DFT results

| Compound | Symmetry | Functional | Bulk elastic modulus [GPa] |
|---|---|---|---|
| Nb₃Rb₂KO₉ | P3m1 | PBEsol | 114 |
| SrZnPd4 | Cmmm | SevenNet-l3i5 (machine-learned potential) | 98 |
| TaAgCl₆ | R3̄ | PET-OMAD-S+D3(BJ) (machine-learned potential) | 28 |
| Hf2TaAlC4 | Pmmm | PET-OMAD-S (machine-learned potential) | 240 |
| LiAgGa2Se4 | I-4 | HISS | 49 |
| AgCeO | P4/nmm | MACE-MPA-0 (machine-learned potential) | 63 |
| Be4CdSSe4 | Imm2 | PET-OMAD-S (machine-learned potential) | 71 |
| ordered HgSe₀.₂Te₀.₈ | I4̄m2 | Stillinger-Weber (force field) | 44 |